Formula, Symmetry, System, Theory, Remark, Result
HgSnSeTe, P63mc, -, rev-vdW-DF2, -, volume 33.7 Å³/atom
Ni-Mg compound Ni8Mg, "I4/mmm, No. 139", in the unit cell of Ni8Al, PBEsol, -, bulk modulus 217 GPa
zinc zirconium fluoride ZnZrF6, "R-3, No. 148", -, HSE06, -, computed band gap 8.78 eV
ReMoPAs3, "Cm, No. 8", -, PBEsol+DMFT, -, computed band gap 0.00 eV
calcium nickel silver phosphide Ca2Ni4AgP3, "P-4m2, No. 115", -, PBEsol, -, shear modulus (Hill average) 38.32 GPa; Young's modulus (Hill average) 104.6 GPa; elastic constant C11 191.1 GPa; elastic constant C12 71.09 GPa; elastic constant C13 116.1 GPa; elastic constant C33 184.6 GPa
Ta-Ir-Rh-Al compound Ta4IrRhAl6, "P-3m1, No. 164", -, PET-OMAD-S (machine-learned potential), -, energy of formation -0.56 eV/atom
Ta-Mo compound Ta4Mo, "R-3m, No. 166", -, PBEsol, -, bulk modulus 221 GPa
vanadium selenide VSe, "P63/mmc, No. 194", -, PBEsol, not the ground state, net moment 1.01 μB/atom
Na4SrCSe, P-6m2, -, MACE-MPA-0 (machine-learned potential), doubtful: it relaxed to a cell whose proportions differ from the given one's by over 8%, volume 25.9 Å³/atom
In5Ga3Se8, P3m1, -1% uniaxial strain along [11-20], r²SCAN+D3(BJ), -, computed smallest direct gap 0.951 eV
sodium lead rhodium hydride NaPbRhH6, "F-43m, No. 216", -, r2SCAN, -, energy of formation -0.16 eV/atom
CsY2TlTe4, P-6m2, +2.4% biaxial strain in the (0001) plane, PET-OMat-S (machine-learned potential), -, volume 38.8 Å³/atom